First-principles data

PET-OMAD-S (machine-learned potential) gives Mo2WO9 (Cmmm) (remark: doubtful: the cell and its end members may not have kept one structure) a mixing energy relative to WO3 and MoO3 in the P6/mmm structure of 1.175 meV per atom.